Calculated properties

According to r2SCAN, hexagonal GaN (P63mc) with Sb substituting for 6.25% of the N atoms (2.7×10²¹ cm⁻³) (non-SOC calculation, ordered array of neutral impurities, host at its undoped r2SCAN lattice constants) (remark: not checked against measurements; the valence band edge is ill-defined) has a calculated mean energy of the Sb p level in the gap above the valence band edge of 0.37 eV, a calculated lower edge of the Sb p gap level relative to the VBM of -0.61 eV, a calculated E$_{top}$(Sb p gap level) − E$_{VBM}$ of 0.85 eV, a fractional occupation of the Sb p impurity level within the gap of 100 % and a percentage of the Sb p defect level within the gap projected onto Sb of 37 %.